DFT results

Formula & Symmetry & System & Theory & Remark & Result & measured \\
\hline
TiNbGaAl & Pmmm & +2% (100) biaxial strain, out-of-plane dimension fixed & HSE06 & - & theoretical band gap 0.0 eV & - \\
GaAlNAs & P222$_{1}$ & - & PBEsol & doubtful: the average over energy may be far from the value at the Fermi level itself, and can even change the other way & density of states within about 0.2 eV of the Fermi energy 0.184 states/eV per atom & - \\
TiSnPtS$_{6}$ & R3 & +2.4% isotropic strain within the (0001) plane & r2SCAN & - & theoretical smallest direct gap 0.885 eV & - \\
SrGaScS4 & P4/nbm & - & HSE06 & - & conduction-band effective mass 0.31 m_0 & - \\
Nb5Mo3 & P4/mmm & -2% biaxial strain in the (100) plane & SevenNet-l3i5 (machine-learned potential) & - & atomic volume 17 Å³ per atom & - \\
FePd & I41/amd & +1% biaxial strain in the (001) plane & PET-OMat-S (machine-learned potential) & - & lowest optical phonon frequency at Γ (imaginary shown as negative) 153.8 cm-1 & - \\
NaO & C2/m & - & PBEsol & - & lowest optical phonon frequency at Γ (imaginary shown as negative) 104.3 cm-1; mean high-frequency relative permittivity 2.503; long-wavelength refractive index n$_{∞}$ averaged over polarisation directions 1.582 & - \\
MgSiO$_{3}$ & R32 & - & rigid-ion Morse (force field) & - & second-order elastic constant C$_{44}$ 46.16 GPa; Poisson's ratio (Voigt–Reuss–Hill average) 0.343; speed of sound (longitudinal, polycrystalline) 9.273 km/s; transverse elastic wave velocity in the polycrystal 4.532 km/s; θ$_{D}$^el 725.9 K & MgSiO3 (enstatite, Pbca): Debye temperature 734 K (298 K, from elastic constants); MgSiO3 (orthorhombic): Poisson's ratio 0.216 (single crystal, 298 K, Hill average from single-crystal elastic constants, Brillouin scattering); MgSiO3 (perovskite, Pnma): longitudinal speed of sound 10.88 km/s (298 K), transverse speed of sound 6.69 km/s (298 K, isotropic average) \\